Crystal, Space group, Theory, ρ_calc [g/cc], Nearest-neighbor distance averaged over all atoms [Å], Unit-cell parameter a [Å], c [Å], Mean separation ⟨d⟩ between gallium and its 8 closest neighbors [Å], Mean separation ⟨d⟩ between indium and its 8 closest neighbors [Å]
Mn2Co4In5Ga, I4/mmm, DFT-PBEsol, 9.321, 2.642, 4.185, 20.12, 2.559, 2.710